Simulation summary

non-crystalline SiO₂ with 4.1 surface OH groups per square nanometer, reaction Ru(tmm)(CO)3 → Ru(tmm)(CO)2* + CO (Ru(tmm)(CO)3 = tricarbonyl(trimethylenemethane)ruthenium) at a full inhibitor layer of pivalic acid (bound by tBuCOOH + OH* → C5H9O2* + H2O; 2.8 per nm²), less one molecule per cell,, A = 1.45 nm², P = 10 Pa; transition-state theory on rev-vdW-DF2//r2SCAN+rVV10 (remark: not checked against measurements; one patch of a glass that a learned potential made; the slab has a lower form; with estimated vibrations); lg(r_net / s⁻¹) per site, competing pathways excluded, T = 150 °C -17.6; lg(r_net / s⁻¹) per site, competing pathways excluded, T = 250 °C -14.6; lg(r_net / s⁻¹) per site, competing pathways excluded, T = 350 °C -12.5